Computed values

When the complex of two silicon atoms replacing two copper atoms in copper (#225) (supercell size: 108 sites) is calculated with RPBE on rescaled r2SCAN geometries (remark: the same calculation in r2SCAN missed its lab check on indium's pairs in Cu and Ag; may not be converged with the k-mesh), the binding energy (most stable structure identified, positive for attraction and negative for repulsion) is 0.019 eV.